Simulation summary

When interstitial F in monoclinic ZrO2 [P21/c] (charge -1) is calculated with r²SCAN, the net atomic charge from Bader analysis for one Zr atom 2.2 Å from the center of the defect is 2.68 e, the net atomic charge from Bader analysis for one O atom 2.3 Å from the center of the defect is -1.27 e, the net atomic charge from Bader analysis for one Zr atom 2.3 Å from the center of the defect is 2.67 e, the partial charge q from Bader analysis of one O atom 2.4 Å away from the defect center, the lower in signed value of 2 types there is -1.34 e, the mean Bader charge on the 2 O atoms in the higher-valued of 2 groups at 2.4 Å from the defect centre is -1.28 e and the net atomic charge from Bader analysis for one Zr atom 2.4 Å from the center of the defect is 2.67 e.

We ran r²SCAN on the (N$_{O}$–F$_{O}$) defect complex in monoclinic ordered Hf$_{0.5}$Zr$_{0.5}$O$_{2}$ [Pc] (orthorhombic (polar), alternately stacked (001) planes of Hf and Zr, defect charge +2, first site: O–Hf 2.04–2.13 Å (×2) and O–Zr 2.17 Å (×1), second site: O–Zr 2.04–2.16 Å (×2) and O–Hf 2.13 Å (×1)) and found that its net atomic charge from Bader analysis for one Zr atom 1.8 Å from the center of the defect is 2.60 e, its net atomic charge from Bader analysis for one O atom 1.8 Å from the center of the defect is -0.92 e, its net atomic charge from Bader analysis for one Zr atom 2.5 Å from the center of the defect is 2.64 e, its net atomic charge from Bader analysis for one O atom 2.5 Å from the center of the defect is -1.34 e, its net atomic charge from Bader analysis for one O atom 2.6 Å from the center of the defect is -1.32 e and its net atomic charge from Bader analysis for one O atom 2.7 Å from the center of the defect is -1.34 e.

When a Zr atom (in C7H11NZr; bonded to N and 5 C, and to 2 O of the surface) of the adsorbed product of the step O-H* + O-Zr(C5H5)(NMe2)2* → (O)2Zr(C5H5)(NMe2)* + HNMe2 (earlier: ZrCp(NMe2)3 binds at O-H and loses NMe2 as HNMe2) on non-crystalline SiO$_{2}$ carrying 4.1 OH per nm² of surface (0.69 nm⁻² coverage) is calculated with r²SCAN on r²SCAN+rVV10 geometries (remark: one small patch, and a learned potential made the glass; the surface is metastable, as it has a lower form; the product may have lower forms), the Bader charge on Zr in the ground state is 2.42 e, the Bader charge of Zr with the core hole (hole charge included) is 2.34 e and the screening electrons gained by the adsorbate with the core hole (Bader count, which overstates charge transfer) is 0.37.